DFT results

monoclinic Cr4Nb9S16 [C2], (0 0 1) surface; r2SCAN; E_surf 0.80 J/m2
monoclinic GeSi17C18 [Pm]; HSE06+D3; theoretical E_g (with SOC) 3.10 eV; E_hull (compound itself excluded from the hull) 22 meV atom⁻¹
hexagonal Cd(OH)F [P63mc]; HSE06; theoretical band gap 3.89 eV
orthorhombic GeSi2O6 [Pnma]; r2SCAN; net spin moment 0.00 μ_B/atom
SbN [P213]; r2SCAN+D4; V/N 17.4 Å^3/atom
orthorhombic ZnSbO3F [Immm]; r2SCAN+rVV10; enthalpy of formation -1.91 eV/atom
B2 RhIn; r2SCAN; volumetric mass density 10.99 g/cm3; E_hull (compound itself excluded from the hull) -46 meV atom⁻¹; cohesive energy per atom 4.44 eV/atom; Fermi-level density of states 0.64 per eV per atom
tetragonal NbVO5 [P4/n], (0 0 1) surface; r2SCAN+U+rVV10; E_surf 0.52 J/m2
triclinic Al7Sb2Te8 [P1]; the study of doping limits (r2SCAN+rVV10, against HSE06's band edges); upper limit of the Fermi level under n-type doping, measured down from the CBM 0.59 eV; p-type doping limit above the VBM 0.49 eV; doping limit (lesser of n-type and p-type) 0.49 eV
tetragonal Hf2Pt2In [P42/mnm]; r2SCAN; K_0 169 GPa
orthorhombic NaAl3 [Cmcm]; r2SCAN; V/N 20.3 Å^3/atom
monoclinic Nb9O21(PO4) [C2]; r2SCAN; K_0 169 GPa
orthorhombic AlOF [Pmn21]; r2SCAN; K_0 152 GPa
trigonal AlTi2S6 [P-31m], (0001) surface; vdW-DF3-opt2; E_surf 0.23 J/m2
hexagonal Sc4GaN3 [P63/mmc]; r2SCAN; shear modulus μ 113 GPa; modulus of elasticity in tension 271 GPa
tetragonal Ba3Sc2HfO8 [P4/mmm]; HSE06; theoretical minimum vertical gap between the valence and conduction bands 3.16 eV